[rev-vdW-DF2] reaction Rh(CH2CHCHCH2)(Cp)* + O* → Rh(Cp)* + CH2CHCH(CH2)O* on Rh(100) (remark: this method missed its lab check; an adsorbate's ring lies on the surface, and has nearly left its metal; the saddle is only one stage's, and another may be higher; a lower path, on which other bonds change too, may exist; DFT didn't follow the whole path): barrier height from the separately adsorbed reactants = 2.51 eV